Simulation summary

formula	symmetry	case	functional	remark	result
Ca3Cd2Cu2As4 (calcium cadmium copper arsenide)	P-3m1, No. 164	-	vdW-DF-cx	doubtful: it includes the strain energy of another functional's geometry	formation energy from the elements -0.7 eV atom⁻¹
CsRbO (cesium rubidium oxide)	F-43m, No. 216	-	HSE06	-	lowest optical-branch frequency at the BZ center (negative for an imaginary mode) 97.30 cm^-1
RbHgBiCl6 (rubidium mercury bismuth chloride)	P312, No. 149	-	PBEsol+D3(BJ)	-	average electronic part of the relative permittivity 3.244; isotropically averaged refractive index n(λ → ∞) 1.801; linear birefringence (e-ray index minus o-ray index) -0.214
MgHf3N4 (magnesium hafnium nitride)	Pm-3m, No. 221	-	PBEsol	-	density of states within about 0.2 eV of the Fermi energy 0.150 states/eV per atom
Cs2RuBr6	Fm-3m	-	LDA	doubtful: it includes the strain energy of another functional's geometry	formation energy from the elements -1.3 eV atom⁻¹
CaMgBiH (calcium magnesium bismuth hydride)	P4/nmm, No. 129	-	HSE06	-	calculated energy gap 0.5 eV
LuZn3InO6 (lutetium zinc indium oxide)	R3m, No. 160	-	PBE0	-	calculated minimum direct energy gap 3.422 eV
Pb6CdSTe6	R3m, No. 160	under biaxial strain of -0.75% in the (0001) plane	HSE06	-	calculated energy gap 0.9 eV
Hg2Mg4SeTe5	P3m1, No. 156	-	PET-OMat-S (machine-learned potential)	-	volume 34 Å³ per atom
La-Mg compound LaMg	Cmcm, No. 63	-	PBEsol	-	lowest optical-branch frequency at the BZ center (negative for an imaginary mode) -45.29 cm^-1
AgIn3Sb2Te2	P-4m2, No. 115	-	HSE06	-	calculated energy gap 0.4 eV
LuTiNO2	I212121	-	PBEsol	-	average electron effective mass 0.70 m_0
InGa3Al3As7	R3m	-	PET-OMAD-S (machine-learned potential)	-	average lattice thermal conductivity at room temperature 15.36 W/mK; lattice thermal conductivity perpendicular to the c axis at room temperature 18.05 W/mK; c-axis κ_lat at room temperature 9.975 W/mK; orientation-averaged phonon thermal conductivity at room temperature for isotopically pure material 15.47 W/mK
ordered HgS0.375Se0.625	R3m, No. 160	-	Stillinger-Weber (force field)	-	shear modulus (VRH average) 20.61 GPa; VRH Young's modulus 55.22 GPa; second-order elastic constant C11 87.81 GPa; second-order elastic constant C12 44.12 GPa; second-order elastic constant C13 40.62 GPa; second-order elastic constant C33 90.44 GPa
ordered AlP0.4As0.6	I-4m2, No. 119	-	r2SCAN	-	formation energy from the elements -0.7 eV atom⁻¹
ScSbTi4O11	Cm, No. 8	-	r2SCAN+D3(BJ)-ATM	doubtful	average electron effective mass 1.48 m_0